Calculated properties

## a-InGaO (In:Ga = 2:1), In atom (bonded to 5 O; 2.91 Å from the defect) at interstitial H (charge -1; as H on metal; nearest metals Ga at 1.7 Å, In at 1.9 Å, In at 2.9 Å, In at 3.2 Å and Ga at 3.6 Å)
r2SCAN results
remark: such values missed their lab check, which had only other elements; a learned potential made the glass; usually not the lowest form at this charge
C_Q(¹¹⁵In): 155 MHz
quadrupolar asymmetry: 0.70

## the gas-phase abstraction Co(acac)2 + NH2 → Co(CH3C(O)CHC(CH2)O)(acac) + NH3, acac: acetylacetonate
transition-state theory with Eckart tunneling on ωB97M-V//ωB97X-D3(BJ) results
remark: not checked against measurements
log₁₀ reaction probability per collision (100 °C, high-pressure limit): -7.0
log₁₀ reaction probability per collision (200 °C, high-pressure limit): -6.5
log₁₀ reaction probability per collision (300 °C, high-pressure limit): -6.1
log₁₀ reaction probability per collision (400 °C, high-pressure limit): -5.8